According to PBE, SnSiC2 (space group P-4m2) has a calculated minimum direct band gap of 2.049 eV.
According to rVV10, Ga1 Ge2 S5 Sb1 (space group #156) has a calculated minimum direct band gap of 0.557 eV.